Calculated properties

HSE06 gives TiSn2Se6 in C2/m, monoclinic (remark: doubtful: it includes the strain energy of another functional's geometry) an energy of formation of -0.63 eV/atom.

r2SCAN predicts that LuRhH6 in R-3m, rhombohedral has an energy of formation of -0.40 eV/atom.